Simulation summary

Compound & Symmetry & System & Functional & Result \\
\hline
NaNbO3 & Pmc21 & - & DFT (r2SCAN) & net spin moment 0.00 μB per atom \\
Na2Nb5O9 & P4/mmm & spin polarization neglected & r2SCAN+rVV10 & ρ_calc 5.39 g/cc; atomization energy per atom 6.40 eV atom⁻¹; D(E_F) 0.238 per eV per atom \\